Formula  Space group  Case  Functional  Remark  Result
amorphous gallium zinc oxide with an atomic Ga:Zn ratio of 1:2  -  O atom (bonded to 1 Ga and 2 Zn at 1.84 to 1.90 Å), no defects, quench #5  r2SCAN with semicore states  such values missed their lab check; a learned potential made the glass  ¹⁷O quadrupolar coupling constant C_Q 3.94 MHz
the reaction H2O* + O* → 2 OH* on Al/Rh-terminated RhAl(110) precovered with 8.9 O per nm²  -  1.01 nm² cell  rev-vdW-DF2  the surface itself rearranges; the layer rearranges into a higher form than its reference, and a lower one may exist; may include a further rebuilding of the surface  transition-state O–H bond length for the bond being broken 1.25 angstrom; transition-state H–O distance for the bond being formed 1.24 angstrom; modulus of the imaginary harmonic frequency of the transition structure on a rigid slab 732 cm⁻¹; net adsorbate charge at the transition state from Bader analysis -1.60 e; ZPE(TS) − ZPE(reactant state) -0.15 eV
amorphous gallium zinc oxide with an atomic Ga:Zn ratio of 2:1  -  O atom (neighbours Ga at 1.81 Å (which has 4 O), Ga at 1.85 Å (3 O), Zn at 1.99 Å (4 O); 3.6 Å from the defect) at an O vacancy holding one H (charge 0; as H on metal; the missing O was bonded to 2 Ga and 1 Zn; nearest metals Ga at 1.7 Å, Ga at 1.9 Å, Zn at 2.0 Å, Zn at 3.1 Å and Ga at 3.3 Å)  DFT (r2SCAN)  a learned potential made the glass; it may ionize in a larger cell; this form is never the stable one in HSE06  spin-up minus spin-down s-electron count in the atomic PAW sphere 0.011 electrons; n$_p$↑ − n$_p$↓ within the atomic PAW sphere 0.037 electrons
exchange reaction PtH(CH$_3$)(CO)$_2$(g) + BH$_3$(g) → PtH$_2$(CO)$_2$(g) + BH$_2$CH$_3$(g)  -  -  ωB97X-D3(BJ)  -  length of the newly formed Pt–H bond in the first product 1.60 angstrom; Mayer bond order of the new Pt-H bond in the first product 0.85; Hirshfeld atomic charge of platinum in product 1 0.11 e; B-C distance (new bond, second product) 1.56 angstrom; Mayer bond order between the newly bonded B and C atoms in the second product 1.16; Hirshfeld charge of the boron atom in the second product 0.18 e
amorphous In-Zn oxide (In:Zn = 1:2)  -  O atom (bonded to 1 In and 3 Zn; 2.60 Å from the defect) at interstitial H (charge -1; as a hydroxyl; nearest metals Zn at 2.5 Å, Zn at 2.7 Å, In at 2.8 Å, Zn at 2.8 Å and In at 3.1 Å)  DFT (r2SCAN)  such values missed their lab check; a learned potential made the glass; it may ionize in a larger cell; metals trap two of the electrons, and in HSE06 such forms are almost never as stable as charge +1; includes a lasting rearrangement of the glass  ¹⁷O quadrupolar coupling constant C_Q 4.35 MHz; quadrupolar asymmetry 0.20
(V_N + O) near the interface of polar-oriented GaN with overlying Si$_3$N$_4$  -  1.4 Å into amorphous Si$_3$N$_4$ from interface 2 (N face, (000$\bar{1}$), of GaN)  hybrid DFT (HSE06)  one site in one model; not checked against measurements  oxygen binding energy (positive when bound, relative to the free atom) for a charge-conserving reaction at q = +1 7.52 eV; oxygen binding energy (positive when bound, relative to the free atom) for a charge-conserving reaction at q = 0 7.14 eV; oxygen binding energy (positive when bound, relative to the free atom) for a charge-conserving reaction at q = -1 7.95 eV; energy released on binding a free O atom when E$_F$ lies at the top of the GaN valence band 7.52 eV; oxygen binding energy referenced to the isolated atom (Fermi energy at the center of the GaN bandgap, positive if favorable) 7.52 eV; E$_{bind}$(O) (isolated-atom reference, exothermic positive, E$_F$ = E$_{CBM}$ of GaN) 7.95 eV
α-cristobalite SiO$_2$(101) surface with 4.9 single silanol groups per nm²  -  band of the symmetric Si-O stretch of O bonded to two Si (mixed with the motion of the slab's own bonds; one mode per cell) at the reacting site after the step O-H* + SiPh(OMe)3 → O-SiPh(OMe)2* + MeOH, computational cell 1.6 nm² in area  DFT (PBEsol)  not checked against measurements; another conformer than in r2SCAN+rVV10; the product may have lower forms; less sure, as it couples to atoms that were held; rough, from few k-points  IR band intensity per simulation cell (sum over both field directions parallel to the surface) 92 km/mol
a-In-Ga-O (In:Ga = 1:2) containing an Cl_i defect  -  site where it sits as a chloride ion in charge state -1, Cl bonded to two In atoms at 2.50 and 2.77 Å, E$_F$ at the CBM, relative to ½Cl$_2$  DFT (r2SCAN)  a learned potential made the glass; not checked against measurements; one site in one model; includes a lasting rearrangement of the glass  energy required to form the defect in charge state -1 -0.56 eV
the reaction Hf(NH)F4* → Hf(NH)F3* + F* on Hf/N-terminated HfN(100)  -  -  rev-vdW-DF2  this method puts whole depositions too far uphill  reaction energy at infinite separation of the adsorbed species 0.44 eV
reaction Rh(acac)(cod)* → Rh(cod)* + acac* on Rh(211) precovered with 7.9 NH per nm²  -  1.78 nm² cell, acac: acetylacetonate, cod: 1,5-cyclooctadiene  RPBE//rev-vdW-DF2  the reactant is unbound in this method, so this means little  forward activation barrier from the adsorbed reactant 1.35 eV
CuAu-I ordered In$_{0.5}$Ga$_{0.5}$As  No. 115  S dopant on an As site (SAs), chemically ordered alloy, most stable configuration at every charge state  hybrid DFT (HSE06)  not checked against measurements  shift of the defect formation energy on -1.5% hydrostatic volume change, q = +1, Fermi level pinned at the valence band maximum -11 meV; shift of the defect formation energy on +1.5% hydrostatic volume change, q = +1, Fermi level pinned at the valence band maximum 10 meV; formation energy at -2% (001) biaxial strain relative to the unstrained crystal, charge state +1, Fermi level at the valence band maximum 54 meV; formation energy at +2% (001) biaxial strain relative to the unstrained crystal, charge state +1, Fermi level at the valence band maximum -21 meV; ΔE$_{form}$ (-1% strain, uniaxial stress ∥ [100] of tetragonal cell, q = +1, E$_F$ at VBM, most stable orientation) 47 meV; ΔE$_{form}$ (+1% strain, uniaxial stress ∥ [100] of tetragonal cell, q = +1, E$_F$ at VBM, most stable orientation) 16 meV
ZrO$_2$ (Pca2₁)  -  (101)-oriented film under -2% epitaxial (biaxial) strain, coherent switching in which polar and spacer layers interchange  DFT (r2SCAN)  not checked against measurements  polarization reversal barrier 31.8 meV per formula unit; switched charge density along c divided by two (P$_s$) 56.5 μC/cm2